DFT results

compound, space group, system, method, remark, result
"O vacancy near the interface of a Hf0.5Zr0.5O2 and SiO2 bilayer on Si(001), Hf0.5Zr0.5O2 outermost", -, "0.8 Å into the amorphous SiO2 from interface 3, the second interface of SiO2 with Hf0.5Zr0.5O2, at a site bonded to 1 Hf + 1 Si + 1 Zr, Fermi level at the VBM of Si, against O2 molecules", HSE06, one site in one model; not converged with the cell's size; not checked against measurements, "formation energy, charge state +2 5.44 eV"
wurtzite AlN containing 12.5 at.% scandium relative to total cations, -, "fully relaxed, single Al42Sc6N48 SQS, single domain", PBEsol, -, "piezoelectric coefficient d33 10.2 pm/V; piezoelectric coefficient d31 -4.0 pm/V; piezoelectric coefficient d15 -3.1 pm/V; film piezoelectric modulus d33,f under substrate clamping, along c 6.80 pm/V"
amorphous Ga-Zn-O with Ga:Zn = 2:1, -, "Ga atom (bonded to 4 O; 3.29 Å from the defect) at an O vacancy holding one H (charge -1; as H on metal; the missing O was bonded to 3 Ga; nearest metals Ga at 1.4 Å, Ga at 1.6 Å, Ga at 2.2 Å, Ga at 3.4 Å and Zn at 3.4 Å)", r2SCAN, "not checked against measurements; a learned potential made the glass; metals trap two of the electrons, and in HSE06 such forms are almost never as stable as charge +1; without the cell's charged background, about 0.2 eV higher per unit of positive charge; with the core hole its sign may differ", initial-state ΔBE(Ga 1s) vs. the Ga mean in the defect-free film -0.24 eV; change in the atom's initial-state Ga 1s binding energy on introducing the defect -0.41 eV
(501)[010] symmetric tilt grain boundary in θ-CuAl2, -, -, r2SCAN, not checked against measurements; may include another fault beside the boundary, grain boundary energy 0.431 J/m^2; V_exc per unit area -0.05 angstrom
TaN(001)/a-HfO2/TaN(001) stack, -, mean line of the regular Ta atoms inside the electrode in a stack, LAK ΔSCF on r²SCAN geometries, one small model of the interface, Fermi-referenced Ta 4f binding energy of the solid minus the vacuum-referenced value for TaF5 gas -11.66 eV
MgO (magnesium oxide), "Fm-3m, No. 225", "oxygen vacancy, charge +1, spin 1/2, about Oh symmetry, nucleus: O with 6 Mg at 2.10 to 2.11 Å, 3.57 Å from the atom with the most spin, mean of 24 alike", HSE06, -, "¹⁷O Fermi contact term -0.77 MHz; axial component of the ¹⁷O hyperfine tensor, (A∥ − A_iso)/2 -0.10 MHz; C_Q(¹⁷O) -0.04 MHz; Voronoi atomic spin population ρ 0.000 electrons"
"In-Ga-Zn oxide (amorphous, 3:1:1 metal atomic ratio)", -, "O atom (bonded to 2 In and 2 Ga; 2.44 Å from the defect) at an O vacancy holding two H (charge 0; as two H on metals; the missing O was bonded to 1 In and 3 Zn; nearest metals Zn at 1.9 Å, Zn at 2.1 Å, In at 2.1 Å, Zn at 2.8 Å and Zn at 3.3 Å)", LAK on r²SCAN geometries, such values missed their lab check; a learned potential made the glass, ¹⁷O quadrupole coupling constant (C_Q) 2.40 MHz
amorphous InGaZnO4 (cooled at 270 K/ps), -, "O atom (bonded to 3 In and 1 Ga at 1.87 to 2.53 Å), defect-free, quenched sample 2", HSE06 on r²SCAN geometries, such values missed their lab check; a learned potential made the glass, ¹⁷O quadrupole coupling constant (C_Q) 3.16 MHz
otherwise H-passivated Si(110) surface, -, "reaction SiCl3* + H* → SiCl2* + HCl(g) (elimination from an adsorbed fragment; the group's Cl leaves with the other site's H, and its Si atom bonds to that site) at two bonded surface atoms (Si-SiCl3 and Si-H), 1.25 nm² supercell", transition-state theory on r²SCAN+rVV10, not checked against measurements, decimal log of the per-second rate constant for surmounting the reaction barrier at 400 °C -8.2; decimal log of the per-second rate constant for surmounting the reaction barrier at 600 °C -3.2; decimal log of the per-second rate constant for surmounting the reaction barrier at 800 °C 0.0; decimal log of the per-second rate constant for surmounting the reaction barrier at 1000 °C 2.1
"free-standing HfO2 slab (parent phase: monoclinic P21/c, orientation: (001), cation layers: 8)", -, adsorbate density 2 H2O/26 Å² on each face, r²SCAN+rVV10, not checked against measurements, "deviation of the cation interplanar spacing d_1,2 from its bulk value (planes indexed from the surface, averaged over the two film surfaces) 1.0 %; deviation of the cation interplanar spacing d_2,3 from its bulk value (planes indexed from the surface, averaged over the two film surfaces) 0.1 %; deviation of the cation interplanar spacing d_3,4 from its bulk value (planes indexed from the surface, averaged over the two film surfaces) 0.2 %; deviation of the cation interplanar spacing d_4,5 from its bulk value (planes indexed from the surface, averaged over the two film surfaces) 0.1 %"
a free-standing (-111) film of 4 cation layers cut from monoclinic (P21/c) ZrO2, -, bare, HSE06 on r²SCAN+rVV10 geometries, not checked against measurements; the k-mesh can miss a band edge, "EA (bulk band edge, mean of both faces) 2.63 eV"
2H-MoTe2 (space group P63/mmc) doped with 1.6×10²¹ cm⁻³ niobium occupying 12.5% of the molybdenum sites, -, "layered crystal in bulk form, neutral dopant superlattice, r2SCAN+rVV10 cell parameters of the undoped host, SOC excluded", TASK on r²SCAN+rVV10 geometries, the same calculation in HSE06 missed its lab check; the sampled k-points may miss some valleys, blue shift of the absorption edge of the undoped host at the same hole concentration in jellium 0.212 eV; optical effective mass for the same hole doping modelled by a uniform neutralising background instead of dopants 1.29 m_e; unscreened plasma energy E_p of the host crystal with the same hole density compensated by jellium instead of dopant ions 1.32 eV
Re on Mo's site in free-standing monolayer 2H-MoTe2, -, -, HSE06, "the spin is unsure; may be a broken-symmetry spin state; such sites, shapes and spins missed their lab check", "spin magnetic moment per supercell, charge state -1 0.0 μB"
atomic H adsorbed on Al/Ni-terminated NiAl(110) precovered with 4.3 CN per nm², -, surface cell area 0.94 nm², r²SCAN+rVV10//rev-vdW-DF2, the same calculation in rev-vdW-DF2 missed its lab check on clean surfaces; the search may have missed a lower arrangement of the layer, "ΔE_form, H2(g) reference -0.38 eV; adsorption energy relative to that on the clean surface (positive = destabilized) 0.07 eV"
perovskite BaTiO3 with 7 Zr for Ti in 8 formula units, -, "one quasi-random cell, stress-free, space group P1", PBEsol, not checked against measurements, theoretical electronic band gap 2.8 eV
amorphous In-Zn-O with In:Zn = 2:1, -, "O atom (neighbours In at 2.13 Å (which has 4 O), In at 2.14 Å (5 O), In at 2.20 Å (6 O), In at 2.23 Å (6 O); 3.53 Å from the defect) at an O vacancy holding one H (charge 0; as H on metal; the missing O was bonded to 2 In and 1 Zn; nearest metals In at 2.0 Å, In at 2.0 Å, Zn at 3.0 Å, Zn at 3.3 Å and In at 3.7 Å)", HSE06 on r²SCAN geometries, a learned potential made the glass; it may ionize in a larger cell; this form is never the stable one in HSE06, integrated s spin density within the atom's PAW sphere 0.005 electrons; p-projected spin density integrated over the atomic PAW sphere 0.052 electrons
h-BN-like bulk Al0.67Sc0.33N (layers kept flat) with 2.08% cation-site Ca and 2.08% anion-site O substitution, -, "fully relaxed, single Al31Sc16CaN47O SQS", r²SCAN+rVV10, -, average volume per cation 22.03 Å^3; c/a 1.249
clean NiSi(010) slab (Miller indices referred to the Pnma cell with b shortest), -, "O atom (bonded to 2 Si of the surface) of reacted RuO4 (split into O3Ru (on Ni and Si) and O (on Si)), areal coverage of 0.89 per square nanometer", r²SCAN ΔSCF on r²SCAN+rVV10 geometries, "not checked against measurements; the thin slab distorts; the surface is metastable, as it has a lower form; other products may be lower", "O 1s CLS vs. Ru-bonded O in gas-phase RuO4 (WF of the adsorbate-free surface added) -4.03 eV; initial-state term of ΔE_B(O 1s) relative to O attached to Ru in RuO4 gas, after adding the work function Φ of the adsorbate-free surface -2.09 eV; final-state effect on the O 1s core-electron binding energy shift from O bonded to Ru in gaseous RuO4, with energy scales aligned by adding the adsorbate-free surface's work function -1.94 eV"
gaseous GaH2(NHMe), -, name: dihydrido(methylamido)gallium, r²SCAN-D4//ωB97X-D3(BJ), not checked against measurements; the ion is at best metastable, adiabatic electron affinity (EA_a) 0.01 eV; vertical detachment energy of the anion 0.71 eV
hydroxylated α-quartz SiO2(0001) with 9.7 geminal silanols per nm², -, "etch step (*O)SiF3 + CF2(g) → SiF3-CF2-*O (CF2 inserting into the Si-O back bond; once the site has reacted with 1 HF), 1.44 nm² surface cell", ωB97M-V//r²SCAN+rVV10 with a CCSD(T) cluster correction, r2SCAN+rVV10 missed its lab check on barriers; a higher saddle may lie on the way, ΔE‡ relative to the adsorbed state 1.76 eV; TS energy relative to separated reactants 1.40 eV; backward reaction barrier 1.78 eV
zinc blende silicon carbide, -, "tantalum replacing carbon, charge state +1, off-center Ta, free-carrier scattering neglected, defect concentration 1×10²⁰ cm⁻³", PBEsol (partly with r²SCAN force constants) + T-matrix and Boltzmann transport, "the same calculation in r2SCAN missed its lab check on dopants that give free carriers; the defect's scattering is probably a little low; may not be converged in the phonon mesh; from a small supercell, whose images affect the defect strongly", phonon heat conductivity at a temperature of 200 K 142 W m⁻¹ K⁻¹; phonon heat conductivity at a temperature of 400 K 101 W m⁻¹ K⁻¹; phonon heat conductivity at a temperature of 600 K 80.4 W m⁻¹ K⁻¹
Al (aluminum), "Fm-3m, No. 225", "exchange of a solute Pt atom with a neighboring Al vacancy, migration path of 2.83 Å, initial-to-final site vector (0, 0.5, 0.5) in crystal coordinates", RPBE, not checked against measurements, activation barrier for the jump 0.83 eV
B solutes at the symmetric Σ11 (113)[1-10] tilt boundary in fcc Ir, -, "interstitial site, solute coverage 8.16 atoms/nm²", PBEsol + Landauer transport, the same calculation in r2SCAN missed its lab check on pure metals' clean boundaries; may not be converged, excess specific resistance relative to the clean boundary 0.145 fΩ m²; specific resistance (resistance × area) 0.423 fΩ m²; average reflection probability R 46.5 %; Landauer G/A 1.098 ×10¹⁵ S/m²
RhF2(a) → RhF(a) + F(a) on RhAl(110)-Al/Rh, -, -, harmonic transition-state theory on r²SCAN+rVV10//rev-vdW-DF2, the same calculation in rev-vdW-DF2 missed its lab check on barriers; further bonds break past the saddle, "log10(k_1/s⁻¹), forward step, T = 200 °C 7.0; log10(k_1/s⁻¹), forward step, T = 300 °C 8.2; log10(k_1/s⁻¹), forward step, T = 400 °C 8.9; log10 of the reverse rate constant in s⁻¹ at 300 °C, per site at unit coverages 8.6"
distorted form of the adsorbate-free c-TaN(100) surface, -, "surface Ta atom (bonded to H and 5 N; 0.5 Å below the adsorbate-free surface's top heavy atom) beside reacted EtCOOH (split into C3H5O2 (on Ta) and H (on Ta)), areal coverage of 0.65 per square nanometer", PBEsol ΔSCF on r²SCAN+rVV10 geometries, "its lab check passed, but had no case like this; the thin slab distorts; the surface is metastable, as it has a lower form; the slab is probably too thin, so it may be 0.4 eV off; other products may be lower", Ta 4f7/2 core-level shift with respect to the substrate line -0.31 eV
bare C54-phase TiSi2(001), -, "reaction HfCl4 → HfCl3* + Cl*, 1.57 nm² supercell", rev-vdW-DF2//r²SCAN+rVV10, r2SCAN+rVV10 missed its lab check on barriers; an unconfirmed saddle; other bonds change too; the saddle may be that of another motion; the slab has a lower form, ΔE‡ (from the adsorbed state) 0.07 eV; TS energy relative to separated reactants -3.22 eV
clean Re(0001), -, "etch step SF6(g) → 3 F (each on 1 Re) + SF3 (near the surface, with no covalent bond to it), where the SF3 is held as a cation (SF6 breaking its S-F bond), 1.05 nm² surface cell", RPBE//r²SCAN+rVV10, not checked against measurements, "adsorption energy E_ads prior to reaction, with negative values for exothermic adsorption 0.22 eV; ΔE_rxn (separated reactants → product) -2.15 eV"
clean (11-20) face of AlN, -, "reaction NH3(g) → NH2* + H* (dissociative adsorption; NH2 goes to the Al atom and H to the N atom) at two bonded surface atoms (bare Al and bare N), 1.07 nm² surface cell", r²SCAN+rVV10, -, Bader charge of the reacting Al atom at the transition state 2.50 e; Bader charge of the reacting H atom at the transition state 0.47 e
initially clean Mo(110) after adsorption of 14.3 F atoms per nm², -, 0.84 nm² surface cell, r²SCAN+rVV10, -, back-bond scission count per cell 0.0
Mo5Si3 (pentamolybdenum trisilicide), "I4/mcm, No. 140", "carbon replacing silicon, Wyckoff position 4a of Si", LAK + defect scattering theory, not checked against measurements, "Δρ_0,avg/c in the dilute limit 12.3 μΩ cm per at.%"
"bare W(110) surface versus a methylated amorphous SiO2 surface used to model SiOCH, with 2.8 Si-CH3 and 1.4 OH per nm²", -, "initial uptake of tetrakis(dimethylamido)hafnium after the inhibitor 3-hexyne (100 Pa; a full layer wherever it stays), precursor gas at 10 Pa", transition-state theory on rev-vdW-DF2//r²SCAN+rVV10 (no better than guessing on published processes), "this method missed its lab check on sticking probabilities; first steps on ideal surfaces, not a film's selectivity; one patch of a glass that a learned potential made; the slab may have a lower form; this approach missed its lab check on selectivity; uptake on SiOCH may be too high; uptake on W(110) is rough", log10 of the uptake rate ratio of W(110) to SiOCH at 150 °C -23.7; log10 of the uptake rate ratio of W(110) to SiOCH at 250 °C -21.2; log10 of the uptake rate ratio of W(110) to SiOCH at 350 °C -19.5
an adatom of S on free-standing monolayer WS2 (2H) under 4% biaxial tension, -, -, HSE06, "such sites, shapes and spins missed their lab check", "spin magnetic moment per supercell, charge state 0 0.0 μB"